When an O atom (bonded to 2 Ga and 1 Zn; 3.16 Å from the defect) at interstitial H (charge +1; as a hydroxyl; nearest metals Zn at 2.5 Å, In at 2.7 Å, Zn at 2.7 Å, In at 2.8 Å and Ga at 3.1 Å) in non-crystalline In–Ga–Zn oxide with [In]:[Ga]:[Zn] = 2:3:1 is calculated with LAK on r²SCAN geometries (remark: such values missed their lab check; a learned potential made the glass; includes a lasting rearrangement of the glass), the ¹⁷O quadrupole coupling constant (C_Q) is 4.20 MHz.
When HfS2 (P-3m1) with P on 2.08% of the S sites (6.2×10²⁰ cm⁻³) (bulk layered crystal, periodic array of neutral dopants, at the undoped r2SCAN+rVV10 lattice, no spin-orbit coupling) is calculated with LAK on r²SCAN+rVV10 geometries (remark: not checked against measurements), the doping-induced conduction band edge shift (aligned at the host cores) is 0.021 eV, the unfolded spectral weight of the conduction band minimum is 99 %, the P character of the CBM is 0.3 % and the minority-minus-majority spin splitting of the conduction band minimum (CBM) is 0.012 eV.
We ran TASK on near-interfacial O_i defect in an a-HfO<sub>2</sub>/a-In<sub>2</sub>O<sub>3</sub> stack (3.4 Å into the amorphous HfO2 from interface 2, bonded to 3 Hf + 1 O at charge 0, bonded to 3 Hf at charge -2) (remark: one site in one model; its depth differs with its charge; the same calculation in HSE06 missed its lab check) and found that its thermodynamic charge-state transition energy (0/-2) measured from the valence band top of amorphous In<sub>2</sub>O<sub>3</sub> is 1.52 eV.
When AlCl3* → AlCl2* + Cl* on Al-terminated RuAl(100) with 5.6 Cl nm⁻² preadsorbed (1.07 nm² of surface per periodic cell) is calculated with RPBE//rev-vdW-DF2 (remark: the saddle has no imaginary mode on a rigid slab; the search may have missed a lower arrangement of the layer), the transition-state energy relative to the adsorbed reactant is 0.55 eV.
We ran RPBE on r²SCAN geometries on Pd on Si's site in TiSi (Pnma) (remark: not checked against measurements) and found that its defect formation energy of dissolved Pd, chemical potentials fixed by bulk Pd and bulk Si is 1.04 eV.
We ran HSE06 on a Mg-for-Si substitution next to a S-for-O substitution in quartz (SiO<sub>2</sub>) (#154) (charge -1, spin 1/2, about C1 symmetry, nucleus: S with 1 Si at 2.08 Å and 1 Mg at 2.53 Å, part of the defect and with the most spin) and found that its ∫(ρ↑ − ρ↓) dV over the atom's Voronoi cell is 0.778 electrons, its l = 0 projected spin population in the atom's PAW sphere is 0.017 electrons, its site-projected net spin of p character (PAW sphere) is 0.473 electrons and its d-projected spin magnetization within the atom's PAW sphere is 0.003 electrons.
We ran LAK ΔSCF on r²SCAN geometries on an O atom (bonded to 3 Hf at 1.99 to 2.19 Å; 2.2 Å from the defect's centre; 3.6 Å into the amorphous HfO2 from the electrode's outer plane) at interstitial F (1.7 Å into the amorphous HfO2 from the electrode's outer plane) in a stack of amorphous HfO2 between TiN(001) electrodes (remark: atoms' shifts narrowly missed their lab check; one small model of the interface; the stack has a lower, rebuilt form; includes a wider rearrangement of the stack; atoms move off their sites) and found that its defect-induced shift in the O 1s binding energy of the same atom is -0.18 eV.
When the reaction HI* → H* + I* on Rh(111) precovered with 1.9 acac per nm² (1.57 nm² cell, acac: acetylacetonate) is calculated with optB88-vdW//rev-vdW-DF2 (remark: the same calculation in rev-vdW-DF2 missed its lab check on clean surfaces' barriers; the saddle is mainly another motion than the bond's breaking), the transition-state energy relative to the adsorbed reactant is 0.05 eV and the transition-state energy relative to the separately adsorbed products is 1.96 eV.
When the reaction Cr* + 3 F* + 3 Sn(acac)2(g) → Cr vacancy + Cr(acac)3(g) + 3 SnF(acac)(g) at a top Cr atom (originally bonded to 5 F) on fivefold-coordinated site on CrF<sub>3</sub>(01-12) (1.27 nm² cell) is calculated with rev-vdW-DF2//r²SCAN+rVV10 (remark: r2SCAN+rVV10 missed its lab check on which materials etch; includes a rearrangement of the surface; its electronic state is in doubt), the overall energy of reaction per atom etched is 2.12 eV.
We ran RPBE//rev-vdW-DF2 on the reaction CH3OH* → CH3* + OH* on Mo(110) precovered with 2.3 (Cp) per nm² (1.75 nm² cell) (remark: the clean surface's cell may differ in width) and found that its change in transition-state energy from the clean surface, with both energies relative to the gas is 0.09 eV.
We ran LAK ΔSCF on r²SCAN geometries on an O atom (of a hydroxyl; neighbours Ga at 1.92 Å (which has 4 O), In at 2.24 Å (5 O); H at 0.996 Å; 1.0 Å from the defect) at interstitial H (charge -1; as a hydroxyl; nearest metals Ga at 2.6 Å, In at 2.7 Å, Ga at 2.8 Å, Ga at 2.9 Å and Ga at 3.2 Å) in In-Ga-O in the amorphous phase (In:Ga at. ratio 1:5) (remark: a learned potential made the glass; metals trap two of the electrons, and in HSE06 such forms are almost never as stable as charge +1; includes a lasting rearrangement of the glass; without the cell's charged background, about 0.2 eV higher per unit of positive charge) and found that its ΔE<sub>B</sub>(O 1s) with respect to the pristine-film O average is 1.08 eV.
We ran r2SCAN on an O atom (bonded to 2 Ga and 1 Zn; 3.08 Å from the defect) at an O vacancy holding two H (charge 0; as two H on metals; the missing O was bonded to 3 Ga; nearest metals Ga at 1.7 Å, Ga at 1.9 Å, Ga at 2.1 Å, Zn at 2.9 Å and Ga at 3.0 Å) in Ga-Zn-O in the amorphous phase (Ga:Zn at. ratio 5:1) (remark: not checked against measurements; a learned potential made the glass; with the core hole its sign may differ) and found that its O 1s binding energy shift without final-state effects, relative to the O average in the defect-free film is 0.37 eV and its initial-state O 1s core-level binding energy shift relative to the same atom in the defect-free structure is 0.02 eV.
When Pd at an interstitial site in MgO (in the lowest form on its migration path) is calculated with r2SCAN (remark: not checked against measurements), the P<sub>min</sub> (q = 0), lowest principal value of the elastic dipole tensor P<sub>ij</sub> (P > 0 for expansion) is 22.3 eV, the median of the three elastic dipole tensor eigenvalues for the defect with charge 0 (positive when the crystal tends to expand) is 35.4 eV and the elastic dipole tensor, max. principal value (q = 0, > 0 for expansion) is 44.4 eV.
When the band of the O-H stretch of hydrogen-bonded OH bonded to two Al (the higher in wavenumber of 2 such; one mode per cell) at the reacting site before the step O-SiMe3* + AlMe3 → O-AlMe2* + SiMe4 (earlier: SiMe3(NMe2) binds at O-H and loses NMe2 as HNMe2) on OH-terminated α-Al<sub>2</sub>O<sub>3</sub>(0001) with 15.3 bridging OH nm⁻² (1.4 nm² cell) is calculated with r²SCAN+rVV10, the mean length of the bonds involved in the stretch is 0.956 Å, the Cartesian interatomic force constant along the bond is 50.2 eV/Å² and the H···C hydrogen bond distance is 2.00 Å.
When vapor-phase YCl<sub>2</sub>(NiPr<sub>2</sub>) splitting into neutral YCl<sub>2</sub> and NiPr<sub>2</sub> fragments is calculated with ωB97M-V//ωB97X-D3(BJ) (remark: not checked against measurements), the D_0 is 3.97 eV.
We ran r²SCAN on HSE06 geometries on a Ga-for-Zr substitution in baddeleyite (ZrO<sub>2</sub>) (charge 0, spin 1/2, about C1 symmetry, nucleus: Zr with 7 O at 2.03 to 2.28 Å, 2.28 Å from the atom with the most spin) (remark: a lower, rearranged state exists; the sign means little, as η is near 1) and found that its quadrupole interaction constant eQV_zz/h for zirconium-91 is -25.2 MHz.
We ran r²SCAN+rVV10 on the ligand transfer F* + AlCl(CH3)2 → CH3* + AlFCl(CH3), which hands CH3 to a top Mg atom (originally bonded to 5 F) on (110) MgF<sub>2</sub> (1.58 nm² cell) and found that its zero-point energy correction to the pre-reaction adsorption energy is 0.06 eV.
When the reactant complex of the gas-phase abstraction TaH3Cp2 + CH3 → TaH2Cp2 + CH4 (doublet) is calculated with ωB97X-D3(BJ), the Ta–H separation for the bond that undergoes scission in the reaction is 1.75 Å, the Mayer bond order for the tantalum–hydrogen bond that undergoes cleavage in the reaction is 0.89, the C-H internuclear distance for the bond formed in going from reactants to products is 3.47 Å and the carbon-hydrogen bond order from Mayer analysis for the bond that the reaction forms is 0.00.
When the reaction Ir(CH2CHCHCH2)(Cp)* + O* → Ir(CH2CHCCH2)(Cp)* + OH* on Ir(211) is calculated with rev-vdW-DF2 (remark: the barrier may be far too high, as the path may not begin at the reactant's lowest pose), the net atomic Bader charges summed over the adsorbate in the transition state is -0.75 e and the zero-point energy correction to the forward activation energy is -0.16 eV.
We ran PBEsol on r²SCAN geometries on Zr diffusion via vacancies in IrAl (#221) (on Al's site, paired with a vacancy of Al) (remark: the same calculation in r2SCAN missed its lab check) and found that its activation energy of diffusion at a fixed vacancy concentration is 2.99 eV.
We ran ωB97M-V/SMD//B3LYP-D4 on the first intermediate in the aqueous oxidation of the Si-Si bond of Si(OH)3-SiH(SiH3)2 (a cluster model of silicon) by peracetic acid (3 further explicit waters, etchant at 1 mol/L, multistep oxidation; at this point: adduct) and found that its WBI(Si–Si_leaving) is 0.81, its IAO charge on the central Si atom is 1.54 e and its partial charge on the leaving silicon from intrinsic atomic orbital analysis is -0.08 e.
When an O atom (neighbours Zn at 1.93 Å (which has 3 O), Zn at 2.05 Å (5 O), Ga at 2.06 Å (5 O), In at 2.19 Å (5 O); 2.49 Å from the defect) at an O vacancy holding one H (charge +1; as H on metal; the missing O was bonded to 1 In, 1 Ga and 1 Zn; nearest metals Ga at 1.7 Å, Zn at 1.8 Å, In at 2.3 Å, Zn at 3.4 Å and In at 3.5 Å) in non-crystalline In–Ga–Zn oxide with [In]:[Ga]:[Zn] = 5:1:3 is calculated with LAK ΔSCF on r²SCAN geometries (remark: not checked against measurements; a learned potential made the glass; without the cell's charged background, about 0.2 eV higher per unit of positive charge), the ΔE<sub>B</sub>(O 1s) with respect to the pristine-film O average is 0.11 eV.
We ran binary-encounter-Bethe (BEB) theory on Hartree-Fock orbitals with an ωB97M-V threshold on gaseous InHMe (name: hydrido(methyl)indium) (remark: this method missed its lab check) and found that its peak value of the total electron ionisation cross-section Q<sub>ion</sub> is 7.99 Å².
We ran RPBE//rev-vdW-DF2 on the elementary step HCHO* ⟶ HCO* + H* on a Ru(0001) surface precovered with hexafluoroacetylacetonate at 1.3 nm⁻² (1.59 nm² cell, hfac: hexafluoroacetylacetonate) (remark: not checked against measurements) and found that its ΔE<sub>rxn</sub> (species adsorbed separately) is -0.35 eV.